{"compound": "Ti-Nb-Co-Al compound TiNbCo5Al", "space_group": "P4/mmm", "system": "V_Nb^0, supercell size: 32 atoms", "method": "r²SCAN", "density of states within about 0.4 eV of the Fermi energy [states/eV per atom]": 0.667, "near-EF spin polarization [%]": -29.26, "net spin magnetisation per cell [μB]": 9.718, "maximum site-projected spin moment [μB]": 1.722}
{"compound": "Sc-Co-Ga compound Sc2Co3Ga", "space_group": "R-3m", "method": "TASK", "remark": "doubtful: a missing or small moment may come from starting with too little spin, or none", "density of states within about 0.4 eV of the Fermi energy [states/eV per atom]": 1.172}
{"compound": "A15 Mo3Sn", "system": "Au_Mo, 1 out of 24", "method": "AM05", "density of states within about 0.4 eV of the Fermi energy [states/eV per atom]": 0.636}
{"compound": "In4AlN3P2", "space_group": "R3m", "method": "r²SCAN+SOC", "density of states within about 0.4 eV of the Fermi energy [states/eV per atom]": 0.072}